Computed values

formula; space group; functional; result; measured
Pd6NiTi; P4/mmm, No. 123; DFT-r2SCAN; computed bandgap 0.00 eV; -
Mg2PbRb3F9; P-3m1, No. 164; DFT-r2SCAN; energy separation ΔE to the next valence band 1.52 eV; -
Mg2SCl2; P-3m1, No. 164; r²SCAN+rVV10 shifted to the HSE06 gap; "refractive index perpendicular to the c axis at 589 nm 1.95; RI at 589 nm (along c) 1.91"; -
c-BN; -; DFT-r2SCAN; "K/G 0.97; vl 16.3 km/s; S-wave velocity VS 10.7 km/s; mean sound velocity vm 11.7 km/s; Debye temperature 1938 K; minimum lattice contribution to the thermal conductivity 6.4 W/m-K"; longitudinal speed of sound = 16 km/s (zinc blende, orientational average, inelastic X-ray scattering), transverse speed of sound = 10780 m/s (zinc blende, average calculated from measured elastic moduli), Debye temperature = 1700 K (zincblende)
MnZnF4; C2/c, No. 15; r²SCAN+U; "K/G 2.44; vl 4.72 km/s; S-wave velocity VS 2.43 km/s; mean sound velocity vm 2.72 km/s; Debye temperature 358 K; minimum lattice contribution to the thermal conductivity 1.0 W/m-K"; -
Zn2Ca6N; Fm-3m, No. 225; DFT-r2SCAN; average volume per atom 27.2 Å3/atom; -
PdY2Ge; Amm2, No. 38; DFT-r2SCAN; "distance between the nearest palladium and germanium atoms 2.78 Å; distance between the nearest yttrium and germanium atoms 2.97 Å; distance between the nearest yttrium and palladium atoms 2.97 Å"; -
Au2Ni4Si7; C2/m, No. 12; DFT-r2SCAN; total DOS at the Fermi energy calculated with SOC 0.14 per eV per atom; -
Ga2AuRh4Ni; P4/mmm, No. 123; DFT-r2SCAN; magnetic moment per atom 0.35 μB per atom; -
BiSnCa2N; P4/mmm, No. 123; DFT-r2SCAN; D(EF) 0.20 per eV per atom; -
ZnMgSi; Pnma, No. 62; DFT-r2SCAN; absorptive part ε2 of the interband dielectric function averaged from 800 to 2500 nm 9.1; -
AlPd6La2; R-3m, No. 166; DFT-r2SCAN; "occupation n_5d per La atom 2.0; occupied La 5d band centre relative to EF -3.12 eV; occupation n_4f per La atom 0.2; occupied La 4f band centre relative to EF -2.70 eV; occupation n_4d per Pd atom 9.3; occupied Pd 4d band centre relative to EF -3.26 eV"; -